r²SCAN run on BiSbO2S [C2/m] finished: net magnetic moment μ = 0.00 μB/atom
HSE run on alpha-SnWO4 finished: calculated direct gap E_g^dir = 1.99 eV, calculated band gap with SOC = 1.88 eV; vs experiment: band gap = 1.7 eV (α (orthorhombic), indirect, approximate); SnWO4 (β (cubic), P213): band gap = 2.7 eV (direct, approximate)
r²SCAN run on Bf-TiB, spin-unpolarized finished: density = 4.60 g/cm³, cohesive energy per atom = 6.33 eV/atom, density of states at the Fermi energy = 0.464 per eV per atom; vs experiment: TiB (Pnma): cohesive energy = 279 kcal/mol (298 K); TiB (orthorhombic, Pnma): density = 4.56 g/cm³ (theoretical density)
r²SCAN run on L12 Pt3Ga(110) slab finished: WF = 5.05 eV
r²SCAN run on ScZrIr2(101) slab [P4/mmm] finished: WF = 3.75 eV
GGA-PBEsol run on HfZr2Ge [P4_2/n] finished: modulus of elasticity in shear = 60 GPa, Young's modulus E = 154 GPa
r²SCAN run on CuP15 [P-1], (010) surface finished: specific surface energy = 0.12 J/m²
GGA-PBEsol run on ZrSiSe [P4/nmm] finished: area-weighted mean surface energy from the Wulff construction = 0.65 J/m², percentage of total facet area from the dominant form in the equilibrium morphology = 69 %, equilibrium morphology flatness = 4.74, equilibrium crystal shape (ECS) elongation = 1, sphericity of the Wulff shape = 0.64, energy of formation of a 5 nm nanocrystal = -1.047 eV/atom
r²SCAN+rVV10 run on Al3SbP2 [P-4m2] finished: density = 3.18 g/cm³, decomposition energy ΔE_d (compound minus competing phases) = 63 meV per atom, cohesive energy per atom = 4.03 eV/atom
GGA-PBEsol run on Pr2Ru3Ge5(101) slab [P4/mnc] finished: specific surface energy = 1.28 J/m²
r²SCAN run on RbC9 [P63/mmc] finished: net magnetic moment μ = 0.00 μB/atom
r²SCAN+rVV10 run on CaSnAs [P4/nmm] finished: net magnetic moment μ = 0.00 μB/atom
HSE06+D3 run on CdZn8O8(OH)F [Cmc2_1] finished: net magnetic moment μ = 0.00 μB/atom
HSE run on RbHgF3 [Pnma] finished: calculated direct gap E_g^dir = 2.61 eV
r²SCAN, against HSE06's band edges run on CdAlSbSe [R3m], interstitial H finished: donor level below the CBM = 0.30 eV, acceptor level above the VBM = 0.94 eV, distance of the deepest charge transition level from the closer band edge = 0.30 eV, formation energy of interstitial H⁺ with the Fermi level at the valence band maximum = 1.03 eV
r²SCAN+rVV10 run on Rh8CdZn7Sb8 [R-3m] finished: bulk modulus B_0 = 102 GPa
r²SCAN run on CoNi5 [P4/mmm] finished: bulk modulus B_0 = 223 GPa
r²SCAN, against HSE06's band edges run on orthorhombic Ba2SiO4, H at an interstitial site finished: donor level below the CBM = 2.18 eV, acceptor level above the VBM = 4.24 eV, distance of the deepest charge transition level from the closer band edge = 2.18 eV, defect formation energy of the +1 hydrogen interstitial at the valence band edge with respect to gaseous H2 = -1.97 eV
r²SCAN run on Y2Te3 [Fddd] finished: atomic volume = 35.4 Å3/atom
r²SCAN+rVV10 run on KAuF6 [R-3] finished: formation energy from the elements = -1.73 eV/atom
r²SCAN run on GaSiAsO6(0001) slab [P312] finished: specific surface energy = 1.36 J/m²
r²SCAN run on LiLaO(O2) [P2_1/c] finished: formation energy from the elements = -2.38 eV/atom
r²SCAN run on NaTaPd6 [P4/mmm] finished: density = 11.25 g/cm³, decomposition energy ΔE_d (compound minus competing phases) = 65 meV per atom, cohesive energy per atom = 4.48 eV/atom, density of states at the Fermi energy = 0.49 per eV per atom
HSE run on AgCd4Al(BF4)4F10 [P-1] finished: calculated E_gap = 3.48 eV